DFT results

transition-state theory on HSE06-D3(BJ)//r2SCAN+rVV10 run on SiO2(101) (α-cristobalite, 4.9 single SiOH/nm²), reaction O-[C3H9Si]* + Ru(EtCp)2 → O-Ru(EtCp)* + [C3H9Si]EtCp (Ru(EtCp)2 = bis(ethylcyclopentadienyl)ruthenium) at a full inhibitor layer of (dimethylamino)trimethylsilane (bound by SiMe3(NMe2) + H* → SiC3H9* + C2H7N; 2.5 per nm²), 1.63 nm² cell, gas at 10 Pa (remark: not checked against measurements; from a constrained structure, not a true saddle; the final products' energy is unknown; with estimated vibrations) finished: lg(r_net / s⁻¹) per site, competing pathways excluded, T = 150 °C = -60.6, lg(r_net / s⁻¹) per site, competing pathways excluded, T = 250 °C = -49.6, lg(r_net / s⁻¹) per site, competing pathways excluded, T = 350 °C = -42.2